First-principles data

| formula | space group | theory | mean separation ⟨d⟩ between vanadium and its 6 closest neighbors [Å] |
|---|---|---|---|
| V$_3$TaO$_{10}$ | P1 | HSE06 | 1.921 |